* TaNb5Ru4 (space group C2/m): r2SCAN calculated energy band gap 0.00 eV
* CdBeTe2 (space group I-42d): GW (G0W0@r2SCAN) calculated energy band gap 3.05 eV
* RbK3In2Cl6 (space group C2/m): HSE06 calculated energy band gap 4.21 eV
* Na3TcCl8 (space group C222): HSE06 calculated energy band gap 0.00 eV
* CaRhPdIn (space group F-43m): r2SCAN calculated energy band gap 0.00 eV
* Ta6Nb3Te2S3 (space group P21/m): HSE06 calculated energy band gap 0.00 eV
* IrNb3S8 (space group C2/c): HSE06 calculated energy band gap 0.00 eV
* FePtAs6 (space group C2/m): HSE06 calculated energy band gap 0.27 eV
* BaAlBrCl4 (space group C2/m): HSE06 calculated energy band gap 5.37 eV
* Na2LiTiF6 (space group P21/c): HSE06 calculated energy band gap 3.34 eV
* NaPbCrF6 (space group P-31c): r2SCAN+U calculated energy band gap 3.68 eV
* CdSnBi2 (space group I-42d): HSE06 calculated energy band gap 0.00 eV
* PaHBr2 (space group R3m): HSE06 calculated energy band gap 0.20 eV
* CaPu3Br8 (space group R-3m): HSE06 calculated energy band gap 0.87 eV
* CsCu2VBr8 (space group C2/m): HSE06 calculated energy band gap 0.72 eV
* BaPdGa3 (space group I4mm): r2SCAN calculated energy band gap 0.00 eV
* CaPdPtGa5 (space group Imm2): r2SCAN calculated energy band gap 0.00 eV
* NaGaNb(PO4)3 (space group R3c): HSE06 calculated energy band gap 4.27 eV
* half-Heusler ZrNiSn (space group F-43m): HSE06 calculated energy band gap 0.58 eV; vs lab value: band gap 0.66 eV (half-Heusler, single crystal, ARPES)
* RbKCo2Cl8 (space group P-1): r2SCAN+U+rVV10 calculated energy band gap 1.47 eV
* RbMnCmWO6 (space group P21): r2SCAN+U calculated energy band gap 2.30 eV
* ZnMnIrO6 (space group P-31c): r2SCAN+U calculated energy band gap 0.54 eV
* C10H18N2O6 (space group P21): HSE06 calculated energy band gap 4.33 eV
* Li2CoRh2O6 (space group C2/m): r2SCAN+U calculated energy band gap 0.59 eV
* C15 TiFe2: HSE06 calculated energy band gap 0.00 eV
* CuBSe2 (space group C2/m): r2SCAN calculated energy band gap 0.00 eV
* orthorhombic BaCu2S2: HSE06 calculated energy band gap 2.07 eV; vs lab value: band gap 2.3 eV (α)
* KGaF4 (potassium tetrafluorogallate) (space group Cmcm): HSE06 calculated energy band gap 7.96 eV
* La8Nb7O22 (space group Ccc2): HSE06 calculated energy band gap 0.00 eV
* NaCu3V4O12 (space group Im-3): HSE06 calculated energy band gap 1.07 eV
* Tl3PmDy2S6 (space group C2/m): HSE06 (remark: 4f levels left out) calculated energy band gap 2.17 eV
* C4H6N8O8 (space group P21): HSE06 calculated energy band gap 5.31 eV